* Ta2Se3 (P21/m), under uniaxial strain of +1% in the [100] direction: r²SCAN longest center-to-vertex distance in the Se coordination polyhedron 3.130 Å
* As2Se3 (arsenic selenide) (C2/m), under uniaxial strain of -1% in the [010] direction: HSE06+D3 longest center-to-vertex distance in the Se coordination polyhedron 2.866 Å, strain averaged over the two transverse directions 0.359 %
* ZnMgSSe (P2/m), at 6 GPa: r²SCAN longest center-to-vertex distance in the Se coordination polyhedron 2.630 Å, volume change -6.363 %
* C5H4N2Se2 (P21/m), at 1 GPa: r²SCAN+D3(BJ) longest center-to-vertex distance in the Se coordination polyhedron 1.887 Å, volume change -4.822 %
* ordered Sn0.2Ge0.8Se (Immm), under uniaxial strain of +2% in the [001] direction: r²SCAN longest center-to-vertex distance in the Se coordination polyhedron 2.987 Å
* Sb4Te4Se3S (P1), under uniaxial strain of -1% in the [010] direction: GGA-PBEsol longest center-to-vertex distance in the Se coordination polyhedron 2.907 Å, strain averaged over the two transverse directions 0.197 %
* alpha-germanium monoselenide (Pnma), (001) biaxial strain, ε = +1.5%: r²SCAN+rVV10 longest center-to-vertex distance in the Se coordination polyhedron 2.577 Å, strain along the (001) plane normal -1.783 %
* Ni2Y7TeSe (Imm2), under uniaxial strain of +0.5% in the [001] direction: r²SCAN longest center-to-vertex distance in the Se coordination polyhedron 3.217 Å, strain averaged over the two transverse directions -0.135 %
* ordered HfTe0.25Se0.75 (C2), (010) biaxial strain, ε = +1.6%: r²SCAN longest center-to-vertex distance in the Se coordination polyhedron 2.801 Å, strain along the (010) plane normal -1.390 %
* VReSe3Te (Pm), -1% biaxial strain in the (001) plane: r²SCAN+D3(BJ) longest center-to-vertex distance in the Se coordination polyhedron 2.610 Å, strain along the (001) plane normal 1.339 %
* C4H9NO2Se (P-1), under uniaxial strain of -1% in the [010] direction: r²SCAN+D3(BJ) longest center-to-vertex distance in the Se coordination polyhedron 1.468 Å, strain averaged over the two transverse directions 0.331 %
* SiSe2 (silicon diselenide) (P21/c), under uniaxial strain of -1% in the [010] direction: HSE longest center-to-vertex distance in the Se coordination polyhedron 2.298 Å, strain averaged over the two transverse directions 0.364 %
* Zn7S3Se4 (Imm2), (001) biaxial strain, ε = +0.5%: r²SCAN longest center-to-vertex distance in the Se coordination polyhedron 2.455 Å, strain along the (001) plane normal -0.602 %
* SnGe3Se3Te (Amm2), (100) biaxial strain, ε = -1%: HSE longest center-to-vertex distance in the Se coordination polyhedron 3.325 Å, strain along the (100) plane normal 0.540 %
* Na2BaGeSSe3 (Cm), (001) biaxial strain, ε = +1%: HSE longest center-to-vertex distance in the Se coordination polyhedron 2.369 Å, strain along the (001) plane normal -0.865 %
* Cr2NbSe5S (Cm), under uniaxial strain of -0.5% in the [010] direction: rev-vdW-DF2 longest center-to-vertex distance in the Se coordination polyhedron 2.611 Å, strain averaged over the two transverse directions 0.122 %
* La4PtSe3 (Cmmm), -1% uniaxial strain along [010]: r²SCAN longest center-to-vertex distance in the Se coordination polyhedron 3.152 Å, strain averaged over the two transverse directions 0.213 %
* C5RuSe5 (C2/c), at 4 GPa: r²SCAN+rVV10 longest center-to-vertex distance in the Se coordination polyhedron 1.687 Å, volume change -20.30 %
* α-tin monoselenide, under uniaxial strain of +1.5% in the [001] direction: r²SCAN+rVV10 longest center-to-vertex distance in the Se coordination polyhedron 2.768 Å, strain averaged over the two transverse directions -0.462 %
* Pd2SeS3 (P21), -2.4% biaxial strain in the (001) plane: r²SCAN+rVV10 longest center-to-vertex distance in the Se coordination polyhedron 2.423 Å, strain along the (001) plane normal 4.335 %
* W4S3Se5 (Pm), +1.6% biaxial strain in the (001) plane: r²SCAN+D3(BJ) longest center-to-vertex distance in the Se coordination polyhedron 2.544 Å, strain along the (001) plane normal -0.627 %
* Sc4PSeS2 (P2/m), (100) biaxial strain, ε = +2%: r²SCAN longest center-to-vertex distance in the Se coordination polyhedron 2.765 Å, strain along the (100) plane normal -1.639 %
* ordered Sb3Te0.5Se1.5 (Pm), (100) biaxial strain, ε = +3.6%: r²SCAN longest center-to-vertex distance in the Se coordination polyhedron 4.019 Å, strain along the (100) plane normal -1.747 %
* RuAsSe (P21), +1% biaxial strain in the (001) plane: HSE longest center-to-vertex distance in the Se coordination polyhedron 2.565 Å, strain along the (001) plane normal -0.481 %
* AsSe2 (C2/m), at 8 GPa: r²SCAN+D3(BJ) longest center-to-vertex distance in the Se coordination polyhedron 2.630 Å, volume change -21.87 %
* Ti2Hf3S5Se5 (Cm), (010) biaxial strain, ε = -2%: r²SCAN+D3(BJ) longest center-to-vertex distance in the Se coordination polyhedron 2.681 Å, strain along the (010) plane normal 0.558 %